{"compound": "bare Ir(111)", "system": "C atom (bonded to F and 2 C, and to Ir of the surface; one of 2 alike) of intact adsorbed hexafluorobutadiene, coverage 0.98 per nm²", "method": "RPBE ΔSCF on r2SCAN+rVV10 geometries", "remark": "its lab check passed, but had no case like this", "C 1s BE (vs. E_F, one-point calibration to experiment) [eV]": 285.35}
{"compound": "OH-terminated α-cristobalite SiO2(101) bearing 4.9 single Si–OH groups per square nanometer", "system": "C atom (in C3H7AlO; bonded to H, O and 2 C) of the adsorbed product of the step O-AlMe(OiPr)* + H → O-Al(OiPr)* + CH4 (earlier: AlMe2(OiPr) monomer binds at O-H and loses Me as CH4), coverage = 0.61/nm2", "method": "PBEsol ΔSCF on r2SCAN+rVV10 geometries", "remark": "its lab check passed, but had no case like this; the product may have lower forms", "C 1s XPS peak position on a binding-energy scale zeroed at the adsorbate-free surface's vacuum level and calibrated with one measured line [eV]": 291.78}
{"compound": "amorphous InGaZnO4 bearing 6.9 OH groups per square nanometer", "system": "C atom (bonded to H and 2 C) of intact adsorbed hexafluoroacetylacetone (enol), coverage = 0.86/nm2", "method": "PBEsol ΔSCF on r2SCAN+rVV10 geometries", "remark": "its lab check passed, but had no case like this; one small patch, and a learned potential made the glass; the surface is metastable, as it has a lower form; at best metastable, as a reacted form is lower; a bond of the surface opens", "C 1s XPS peak position on a binding-energy scale zeroed at the adsorbate-free surface's vacuum level and calibrated with one measured line [eV]": 289.52}
{"compound": "clean (0001) surface of ruthenium", "system": "C atom (bonded to 3 H and N; one of 6 alike) of intact adsorbed ZrCp(NMe2)3, coverage = 0.99/nm2", "method": "r2SCAN ΔSCF on r2SCAN+rVV10 geometries", "remark": "its lab check passed, but had no case like this", "C 1s BE (vs. E_F, one-point calibration to experiment) [eV]": 285.59}
{"compound": "bare monoclinic ZrO2(-111)", "system": "C atom (bonded to 2 H, O and C) of intact adsorbed EtOH, coverage 0.75 per nm²", "method": "r2SCAN ΔSCF on r2SCAN+rVV10 geometries", "remark": "its lab check passed, but had no case like this", "C 1s XPS peak position on a binding-energy scale zeroed at the adsorbate-free surface's vacuum level and calibrated with one measured line [eV]": 291.82}
{"compound": "p(2×1)-O/Mo(110) (0.5 ML, threefold hollow)", "system": "C atom (bonded to 2 H, C and S) of intact adsorbed BuSH, coverage = 0.89/nm2", "method": "PBEsol ΔSCF on r2SCAN+rVV10 geometries", "remark": "its lab check passed, but had no case like this; at best metastable, as a reacted form is lower", "C 1s BE (vs. E_F, one-point calibration to experiment) [eV]": 285.25}
{"compound": "(110) face of silicon whose topmost atoms each carry a single hydrogen atom", "system": "C atom (in C2H5; bonded to 2 H and C, and to Si of the surface) of reacted C2H4 (turned into C2H5 (with H from the slab, on Si)), coverage = 0.80/nm2", "method": "PBEsol ΔSCF on r2SCAN+rVV10 geometries", "remark": "other products may be lower", "C 1s XPS peak position on a binding-energy scale zeroed at the adsorbate-free surface's vacuum level and calibrated with one measured line [eV]": 288.64}
{"compound": "hydroxylated (-111) surface of monoclinic HfO2 with 2.3 terminal and 2.3 bridging OH groups per nm²", "system": "C atom (bonded to 2 H and 2 C; C-C 1.53 to 1.54 Å) of intact adsorbed BuPO3H2, coverage = 0.76/nm2", "method": "HSE06 ΔSCF on r2SCAN+rVV10 geometries", "remark": "its lab check passed, but had no case like this; at best metastable, as a reacted form is lower", "C 1s XPS peak position on a binding-energy scale zeroed at the adsorbate-free surface's vacuum level and calibrated with one measured line [eV]": 290.20}
{"compound": "distorted form of the adsorbate-free c-TaN(100) surface", "system": "C atom (in CO; bonded to O, and to N of the surface) of reacted CO (turned into CNO (with N from the slab, on Ta)), coverage = 0.65/nm2", "method": "PBEsol ΔSCF on r2SCAN+rVV10 geometries", "remark": "its lab check passed, but had no case like this; the thin slab distorts; the surface is metastable, as it has a lower form; includes a rearrangement of the slab; the slab is probably too thin, so it may be 0.4 eV off; other products may be lower", "C 1s BE (vs. E_F, one-point calibration to experiment) [eV]": 287.48}
{"compound": "gaseous tris(acetylacetonato)indium (In(acac)3)", "system": "C atom (bonded to H and 2 C; one of 3 alike), free molecule", "method": "HSE06 ΔSCF on r2SCAN+rVV10 geometries", "remark": "its lab check passed, but lacked some of these elements", "C 1s BE (vs. E_vac, one-point calibration to experiment) [eV]": 289.41, "ΔBE(C 1s) vs. gas-phase CH4 (reference C bonded to 4 H) [eV]": -1.43}
{"compound": "clean β-Ga2O3(010) surface", "system": "C atom (in C5H7O2; bonded to O and 2 C; one of 2 alike) of reacted acetylacetone (enol) (split into C5H7O2 (on Ga) and H (on O)), coverage = 0.73/nm2", "method": "PBEsol ΔSCF on r2SCAN+rVV10 geometries", "remark": "its lab check passed, but had no case like this; the surface is metastable, as it has a lower form; other products may be lower; less sure, as electrons probably drifted into a level that the hole pulls down", "C 1s XPS peak position on a binding-energy scale zeroed at the adsorbate-free surface's vacuum level and calibrated with one measured line [eV]": 293.19}
{"compound": "clean NiAl(110) slab", "system": "C atom (in CF2; bonded to 2 F, and to Ni of the surface) of reacted CF3 (split into CF2 (on Ni) and F (on Al)), coverage = 1.08/nm2", "method": "PBEsol ΔSCF on r2SCAN+rVV10 geometries", "remark": "its lab check passed, but had no case like this; other products may be lower", "C 1s BE (vs. E_F, one-point calibration to experiment) [eV]": 287.36}
{"compound": "gaseous 2,2,6,6-tetramethyl-3,5-heptanedione (enol) (Hthd)", "system": "C atom (bonded to H and 2 C), free molecule", "method": "r2SCAN ΔSCF on r2SCAN+rVV10 geometries", "C 1s BE (vs. E_vac, one-point calibration to experiment) [eV]": 289.72, "ΔBE(C 1s) vs. gas-phase CH4 (reference C bonded to 4 H) [eV]": -1.12, "initial-state contribution to the C 1s core-level shift relative to C bonded to 4 H in gas-phase CH4 [eV]": 0.38, "final-state contribution to the C 1s core-level shift relative to C bonded to 4 H in gas-phase CH4 [eV]": -1.50}
{"compound": "bare, unpassivated NiSi(010) (space group No. 62, Pnma setting, b shortest)", "system": "C atom (bonded to H and 2 C, and to Si of the surface) of intact adsorbed Pt(MeCp)Me3, coverage = 0.89/nm2", "method": "r2SCAN ΔSCF on r2SCAN+rVV10 geometries", "remark": "its lab check passed, but had no case like this; the thin slab distorts; the surface is metastable, as it has a lower form; partly dissociated, with a bond stretched by over 18%; at best metastable, as a reacted form is lower", "C 1s BE (vs. E_F, one-point calibration to experiment) [eV]": 284.47}
{"compound": "ZnO(0001) (wurtzite, hydroxylated, 5.6 bridging OH/nm²)", "system": "C atom (in C6H18N3Sn; bonded to 3 H and N; one of 6 alike) of the adsorbed product of the step O-H* + Sn(NMe2)4 → O-Sn(NMe2)3* + HNMe2, coverage = 0.92/nm2", "method": "PBEsol ΔSCF on r2SCAN+rVV10 geometries", "remark": "its lab check passed, but had no case like this; the slab has an unscreened polarization field; the slab's own field lowers the top's lines by roughly 0.2 eV against the substrate's; the product may have lower forms", "C 1s XPS peak position on a binding-energy scale zeroed at the adsorbate-free surface's vacuum level and calibrated with one measured line [eV]": 288.95}
{"compound": "clean (111) surface of rhodium", "system": "C atom (bonded to 3 F, and to Rh of the surface) of intact adsorbed CF3, coverage = 1.01/nm2", "method": "r2SCAN ΔSCF on r2SCAN+rVV10 geometries", "remark": "its lab check passed, but had no case like this", "C 1s BE (vs. E_F, one-point calibration to experiment) [eV]": 289.23}
{"compound": "amorphous Al2O3 bearing 7.2 OH groups per square nanometer", "system": "C atom (bonded to 3 H and F) of intact adsorbed CH3F, coverage = 0.90/nm2", "method": "PBEsol ΔSCF on r2SCAN+rVV10 geometries", "remark": "its lab check passed, but had no case like this; one small patch, and a learned potential made the glass; the surface is metastable, as it has a lower form; less sure, as electrons probably drifted into a level that the hole pulls down", "C 1s XPS peak position on a binding-energy scale zeroed at the adsorbate-free surface's vacuum level and calibrated with one measured line [eV]": 293.03}
{"compound": "gaseous 1-methylcyclopentadiene (MeCpH)", "system": "C atom (bonded to 3 H and C), isolated molecule", "method": "r2SCAN ΔSCF on r2SCAN+rVV10 geometries", "C 1s BE (vs. E_vac, one-point calibration to experiment) [eV]": 290.71, "ΔBE(C 1s) vs. gas-phase CH4 (reference C bonded to 4 H) [eV]": -0.13, "initial-state contribution to the C 1s core-level shift relative to C bonded to 4 H in gas-phase CH4 [eV]": 0.50, "final-state contribution to the C 1s core-level shift relative to C bonded to 4 H in gas-phase CH4 [eV]": -0.63}
{"compound": "gaseous bis(1-dimethylamino-2-methyl-2-propoxo)germanium (Ge(dmamp)2)", "system": "C atom (bonded to O and 3 C; C-O 1.41 Å, C-C 1.53 to 1.56 Å), isolated molecule", "method": "HSE06 ΔSCF on r2SCAN+rVV10 geometries", "C 1s BE (vs. E_vac, one-point calibration to experiment) [eV]": 291.35, "ΔBE(C 1s) vs. gas-phase CH4 (reference C bonded to 4 H) [eV]": 0.51}
{"compound": "hydroxylated MgO(111), with 13.1 bridging OH per nm²", "system": "C atom (in C2F3O2; bonded to 3 F and C) of the adsorbed product of the step OH* + CF3COOH → O2CCF3* + H2O, coverage 1.09 per nm²", "method": "r2SCAN ΔSCF on r2SCAN+rVV10 geometries", "remark": "its lab check passed, but had no case like this; the product may have lower forms; less sure, as electrons probably drifted into a level that the hole pulls down", "C 1s XPS peak position on a binding-energy scale zeroed at the adsorbate-free surface's vacuum level and calibrated with one measured line [eV]": 295.97}
{"compound": "hydroxylated (0001) surface of hexagonal La2O3 with 10.0 OH groups per nm²", "system": "C atom (in C2H5S; bonded to 2 H, C and S) of the adsorbed product of the step OH* + EtSH → SEt* + H2O, coverage = 0.83/nm2", "method": "PBEsol ΔSCF on r2SCAN+rVV10 geometries", "remark": "its lab check passed, but had no case like this; one of several forms of this termination; the surface is metastable, as it has a lower form; the product may have lower forms; a little less sure, as it converged slowly", "C 1s XPS peak position on a binding-energy scale zeroed at the adsorbate-free surface's vacuum level and calibrated with one measured line [eV]": 289.29}